formula  symmetry  case  method  remark  result
Sr3ZrTi2O9  P4/mmm  -3% biaxial strain in the (001) plane  rigid-ion Morse (force field)  -  volume 12.5 Å3/atom
CaCu5-type LaCo5  P6/mmm  +0.5% uniaxial strain along [1-100]  MACE-MPA-0 (machine-learned potential)  -  strain energy 0.030 meV/atom; σ_uniaxial (tensile > 0) 0.132 GPa
HfZr3C3N  R3m, #160  +2.4% equibiaxial strain in (0001)  MS2  -  density of states N(E) averaged over approximately EF ± 0.2 eV 0.146 states/eV per atom
Co2Pd3Si10  I4/mmm, #139  lattice parameters set to Co2Ni3Si10 values  GGA-PBEsol  -  density of states N(E) averaged over approximately EF ± 0.4 eV 0.166 states/eV per atom
PtPdSi2  P21/m  -2% biaxial strain in the (010) plane  GGA-PBEsol  -  volume 14.5 Å3/atom
monoclinic ZrO2  P21/c  -1% biaxial strain in the (001) plane  GGA-PBEsol  -  largest O–ligand distance in the first coordination shell 2.244 Å; lattice strain perpendicular to the (001) planes 1.008 %
Li4MgPbO4  C2/m, #12  -  MACE-MPA-0 (machine-learned potential)  without LO-TO splitting  highest-frequency Γ mode without LO–TO splitting 594 cm-1
TiSnTaS6  -  sheet, +1.2% biaxial strain in its plane  GGA-PBEsol  doubtful  vacuum work function 5.72 eV
AlSc2N3  Immm, #71  uniaxially strained by +0.5% along [001]  GGA-PBE  -  largest Sc–ligand distance in the first coordination shell 2.265 Å; ⟨ε⊥⟩ -0.100 %
Rb2MnTe2  Ibam, #72  pressurized to 8 GPa  r²SCAN+rVV10  -  max. atomic spin moment ms 4.232 Bohr magnetons
Ni2O2Se  I41md  at 4.5 GPa  r²SCAN  -  net magnetization 0.47 μ_B/atom
Bi2FeAlO6  R3, #146  -  r²SCAN  not the ground state; doubtful: it includes the strain energy of another functional's geometry  ΔEf -1.91 eV/atom